HSE06+D3 run on tetragonal VF₅ (vanadium pentafluoride) in P4/n finished: theoretical bandgap energy = 5.3 eV
hybrid DFT (HSE06) run on orthorhombic Ca₆CuAu₂Bi₃ in Immm (remark: doubtful: the k-points may have missed a band edge, or a crossing of bands) finished: theoretical bandgap energy = 0.2 eV
DFT (r2SCAN) run on monoclinic NaCd₂ScSe₃S in Cm finished: lowest Γ-point phonon frequency excluding acoustic modes (imaginary reported as negative) = 47.43 1/cm, average high-frequency dielectric constant = 5.082, polarization-averaged long-wavelength refractive index = 2.254
DFT (r2SCAN) run on tetragonal Ti₂TaWN₂ in P4mm finished: c-axis resistivity scaling figure of merit (ρ_0λ) = 44.50 10⁻¹⁶ Ω m²
RPA@r2SCAN run on tetragonal LiYSe₂ in P4/mmm finished: ΔE_f = -1.9 eV/atom
OFR2 run on orthorhombic BaInGa₂Ge in Imm2 finished: electronic DOS in a window of about ±0.2 eV centered on the Fermi energy = 0.288 states/eV per atom
DFT (r2SCAN) run on trigonal BaZrAs₂O₈ in P3̄m1 finished: theoretical bandgap energy = 4.4 eV
hybrid DFT (HSE06) run on cubic Mn₄Ni₄BiSb₃ in P4̄3m finished: net magnetic moment μ = 1.4 μB per atom
r2SCAN+rVV10 run on tetragonal SrSn₄ in I4/mmm finished: electronic DOS in a window of about ±0.2 eV centered on the Fermi energy = 0.418 states/eV per atom
DFT-PBEsol run on triclinic RbAsCl₃F in P1 finished: G_H = 2.27 GPa, VRH Young's modulus = 6.29 GPa, ν (Hill average) = 0.384, isotropic aggregate V_P = 2.121 km s⁻¹, polycrystalline transverse sound velocity = 0.921 km s⁻¹
HISS run on trigonal TaVCSe₂ in P3m1, fixed TaNbCSe₂ cell finished: theoretical bandgap energy = 0.0 eV
DFT (LDA) run on CsLi2SeCl in I4mm finished: theoretical lowest direct bandgap = 3.206 eV
DFT-PBEsol run on BaIrRhO6 in P312, +0.5% uniaxial strain along [0001] finished: lowest Γ-point phonon frequency excluding acoustic modes (imaginary reported as negative) = 83.45 1/cm
r2SCAN+rVV10 run on orthorhombic Hf₂NiSi₂ in Immm finished: electronic DOS in a window of about ±0.2 eV centered on the Fermi energy = 0.569 states/eV per atom
DFT-PBEsol run on tetragonal Ba₂CuAl₇ in P4̄m2 finished: ΔE_f = -0.2 eV/atom
DFT (r2SCAN) run on cubic Ta₆GaSb in Pm3̄ finished: cell volume per atom = 18 Å^3/atom